Calculated properties

[r2SCAN meta-GGA] trigonal InYAl₂N₄ (space group P3m1, #156): mean electron mass = 0.23 electron masses
[Tersoff (force field)] wurtzite SiGe, under biaxial strain of +0.8% in the (101̄0) plane: volume = 21.5 Å³ per atom
[DFT (PBE)] LiAg3Rh2O6 (space group C2/m), +4.5% uniaxial strain along [001], other dimensions held: density of states within about 0.4 eV of the Fermi level = 0.466 states/eV per atom, spin polarisation near the Fermi level = -41.57 %, largest spin moment on one atom = 0.565 μB, uniaxial stress, positive in tension = 10.29 GPa
[rev-vdW-DF2] GeGa4Te7 (space group P-3m1): density = 6.395 g/cm³, mean distance to the nearest neighbour = 2.817 Å, lattice constant a = 4.100 Å, lattice constant c = 22.20 Å, mean distance from the Ga site to its 6 nearest neighbours = 2.892 Å
[DFT (PBE)] tetragonal Pb₂CGe (space group P4̄m2, #115): density = 7.945 g/cm³, mean distance to the nearest neighbour = 2.496 Å, lattice constant a = 4.062 Å, mean distance from the Pb site to its 2 nearest neighbours = 2.408 Å
[r2SCAN meta-GGA] PdP2 (space group C2/c): energy of formation = -0.50 eV per atom
[PBE+D3(BJ)] SnGe3Si2N8 (space group Pm), +0.5% biaxial strain in the (001) plane: mean electron mass = 0.30 electron masses
[PBE+D3(BJ)+SOC] rock-salt CsBr (space group Fm-3m): mean electron mass = 0.39 electron masses